Task: estimate the DFT-r2SCAN result for LaFeSi2 (Cmcm).
Answer: d ln μ/d ln V of the magnetic moment μ 1.40 and K 95.6 GPa

Q: What does DFT-r2SCAN give for YScIr2 (P4/mmm)?
A: The incompressibility is 157 GPa.

Q: What does DFT-r2SCAN give for YPt2In7 (I4/mmm)?
A: The calculated energy gap is 0.00 eV.

Q: What does DFT-r2SCAN give for CaY5In6 (Immm)?
A: The unscreened intraband plasma energy is 3.52 eV, the smallest eigenvalue of the unscreened plasma frequency tensor is 3.42 eV, the energy of the lowest plasmon mode is 12.28 eV, the −ε_1/ε_2 at 633 nm is 0.04, the solar absorptivity of the opaque material is 40 % and the VLT (10 nm film) is 17 %.

Task: estimate the DFT-r2SCAN result for Cu3SbSe4 (I-42m).
Answer: resistivity–mean free path product along the worst axis 73.3 ×10⁻¹⁶ Ω m²

Q: What does DFT-r2SCAN give for La6Ru2IrAu (R3)?
A: The heat of formation is -0.47 eV per atom.

Task: estimate the r²SCAN+U result for BaFeMo2O8 (C2/m).
Answer: mean atomic spin moment of iron including its induced spin density 4 μB

Q: What does DFT-r2SCAN give for Ti2GaSb3 (P-4m2) (remark: metallic, and in good metals electrons carry most of the heat)?
A: The electronic part of the thermal conductivity at 300 K derived from the electrical resistivity via the W–F law is 21 W/mK, the B/G ratio is 1.35, the longitudinal wave velocity is 5.19 km/s, the transverse sound velocity is 3.17 km/s, the v_m is 3.50 km/s, the Debye temperature (Θ_D) is 382 K and the κ_min is 0.86 W/mK.

Task: estimate the DFT-r2SCAN result for SrAgIn2 (Cmcm).
Answer: Ag 4d orbital occupancy per atom 9.8, occupied Ag 4d band center relative to the Fermi level -5.16 eV, In 5s orbital occupancy per atom 1.4, occupied In 5s band center relative to the Fermi level -5.48 eV, In 5p orbital occupancy per atom 2.5 and occupied In 5p band center relative to the Fermi level -2.32 eV

Q: What does DFT-r2SCAN give for Ca10(PO4)6S (P-3)?
A: The heat of formation is -3.12 eV per atom.

Q: What does DFT-r2SCAN give for Sc5Bi2As2 (Cmce)?
A: The volume per atom is 22.8 Å^3/atom.

Task: estimate the r²SCAN+rVV10 result for Ta3TeCl7 (P-3m1).
Answer: Ta 5d orbital occupancy per atom 3.7, band center ε_5d − E_VBM of occupied Ta states -2.87 eV, Te 5s orbital occupancy per atom 1.8, band center ε_5s − E_VBM of occupied Te states -10.77 eV, Te 5p orbital occupancy per atom 4.1 and band center ε_5p − E_VBM of occupied Te states -2.29 eV

Q: What does r²SCAN+rVV10 give for C9H8ClCoN3O3 (Cc)?
A: The average atomic basin volume of cobalt from Bader analysis is 9.4 Å3, the average atomic basin volume of carbon from Bader analysis is 9.3 Å3, the average atomic basin volume of oxygen from Bader analysis is 16.2 Å3, the average atomic basin volume of nitrogen from Bader analysis is 12.3 Å3, the average atomic basin volume of hydrogen from Bader analysis is 5.0 Å3 and the average atomic basin volume of chlorine from Bader analysis is 32.9 Å3.

Task: estimate the DFT-r2SCAN result for SrZnIn (C2/m).
Answer: distance between nearest zinc atoms 2.74 angstrom, minimum Zn–In interatomic distance 2.81 angstrom and minimum Sr–Zn interatomic distance 3.30 angstrom

Q: What does r²SCAN+rVV10 give for Cd2ZrF8·6H2O (C2/c)?
A: The average net Bader charge per Cd atom is 1.48 e, the average net Bader charge per Zr atom is 2.89 e, the average net Bader charge per O atom is -1.25 e, the average net Bader charge per H atom is 0.65 e and the average net Bader charge per F atom is -0.77 e.

Q: What does DFT-r2SCAN give for LaCu3Zn (I4mm)?
A: The lightness (L*) is 83, the CIE a* is 2, the b* (CIELAB color) is 11 and the C* is 11.

Q: What does DFT-r2SCAN give for Li2(SH)(SeH) (Pmc2_1)?
A: The volume per atom is 17.0 Å^3/atom.

Q: What does DFT-r2SCAN give for EuC2O2N2 (R3c)?
A: The minimum C–O interatomic distance is 1.29 angstrom, the minimum C–N interatomic distance is 1.34 angstrom and the minimum Eu–O interatomic distance is 2.49 angstrom.

Q: What does DFT-r2SCAN give for Hf3Co4Zn (R-3m)?
A: The bare plasma frequency ω_pl is 3.57 eV, the square root of the mean-square Fermi velocity is 4.63 ×10⁵ m/s, the figure of merit ρ_0λ is 18.8 ×10⁻¹⁶ Ω m², the lowest plasma frequency ω_p is 3.56 eV, the maximum plasma frequency is 3.58 eV and the ρ × λ (best axis) is 18.7 ×10⁻¹⁶ Ω m².

Task: estimate the r²SCAN+rVV10 result for K3La2CeSe6 (C2/m).
Answer: magnetic moment 0.08 μB per atom

Q: What does r²SCAN+rVV10 give for C13H14ClN3O3 (P-1)?
A: The calculated energy gap is 2.69 eV.

Task: estimate the DFT-r2SCAN result for SrNi2Ir (R3m).
Answer: density of states at the Fermi level 0.70 per eV per atom

Q: What does r²SCAN+rVV10 give for KInCl4 (Pnna)?
A: The V_zz(K) is -0.32 ×10²¹ V/m², the (V_xx − V_yy)/V_zz at the K site is 0.80, the abs(C_Q) for K is 0.472 MHz, the K NQR frequency ν_NQR (highest line) is 0.259 MHz, the V_zz(In) is -4.79 ×10²¹ V/m² and the (V_xx − V_yy)/V_zz at the In site is 0.01.

Task: estimate the DFT-r2SCAN result for Hf2CoRh (P4/mmm).
Answer: reflectance dip wavelength 470 nm and R_min at the reflectivity dip 39 %